Simulation summary

Formula & Symmetry & Functional & Remark & Energy of mixing ΔE_mix (reference states: In2GeSiO7 and In2HfSiO7, both in space group Cm) [meV/atom] \\
\hline
In4HfGeSi2O14 & Cm, No. 8 & optB88-vdW & doubtful: it includes the strain energy of another functional's geometry & 9.150 \\